First-principles data

SiO<sub>2</sub> (amorphous, surface OH: 4.1 nm⁻²), band of the Hf-O stretch of OH bonded to Hf (mixed with the motion of the slab's own bonds; the lower in wavenumber of 2 such; one mode per cell) at the reacting site after the step O-H* + O-Hf(OH)3* → (O)2Hf(OH)2* + H2O (earlier: HfCl4 binds at O-H and loses Cl as HCl, then H2O replaces the grafted group's Cl with OH, releasing HCl (three times)), cell covering 1.5 square nanometres / rev-vdW-DF2 (remark: not checked against measurements; one small patch, and a learned potential made the glass; the product may have lower forms; less sure, as it couples to atoms that were held) / infrared intensity per cell for polarization perpendicular to the surface: 12 km/mol